DFT results

PBE predicts that cubic Laves phase Be2Ta has a density of states within about 0.2 eV of the Fermi energy of 0.617 states/eV per atom. PBEsol gives ordered LaAl1.5In0.5 (Pmm2) a density of states within about 0.2 eV of the Fermi energy of 0.537 states/eV per atom. PBE+D3(BJ) gives SbNbP2Cl2 (P-6m2) a density of states within about 0.2 eV of the Fermi energy of 0.501 states/eV per atom. LDA predicts that eta2-AlCu has a density of states within about 0.2 eV of the Fermi energy of 0.209 states/eV per atom.